Co2NiSi6 in C2/m, no. 12, silicon-site zinc (next to 4 Co), on 1 of 24 sublattice sites
functional: DFT-PBEsol
cell length a: 5.339 Å
lattice parameter b: 5.332 Å
lattice parameter c: 8.443 Å
mean dopant-site bond length (CN = 4): 2.403 Å
change in cell volume per atom: 0.691 %

AlIn2GaP3As in Cm, no. 8
functional: HSE06+D3(BJ)
remark: doubtful: it includes the strain energy of another functional's geometry
ΔE_mix vs. Cm In3GaP3As and Cm Al3GaP3As: -2.862 meV atom⁻¹